clean C54-TiSi₂(001) slab, surface Ti atom (bonded to 8 Si, and to O of the adsorbate; level with the adsorbate-free surface's top heavy atom; one of 2 alike) beside intact adsorbed HCOOH, coverage 0.64 per nm²
functional: r2SCAN+rVV10
remark: the thin slab distorts; the surface is metastable, as it has a lower form
shortest bond length Ti-Si: 2.55 Å
longest bond length Ti-Si: 2.92 Å
bond length Ti-O (to the adsorbate): 2.29 Å